{"compound": "GaGeMg₂", "space_group": "No. 11", "system": "(010) face, 6.0-Å-thick slab", "method": "DFT (LDA)", "remark": "doubtful: it includes the strain energy of another functional's geometry", "surface energy [J/m²]": 0.9}
{"compound": "GeO₈SrV₂", "space_group": "No. 12", "system": "(100) face, 8.4-Å-thick slab", "method": "PET-OMAD-S (machine-learned potential)", "surface energy [J/m²]": 1.7}
{"compound": "AlCa₆Ga", "space_group": "No. 139", "system": "(100) face, 10.5-Å-thick slab", "method": "vdW-DF3-opt1", "remark": "doubtful: it includes the strain energy of another functional's geometry", "surface energy [J/m²]": 0.6}
{"compound": "Mo₆Nb", "space_group": "No. 166", "system": "(101̄1) face, 7.6-Å-thick slab", "method": "PET-MAD-S 1.6 (machine-learned potential)", "surface energy [J/m²]": 3.2}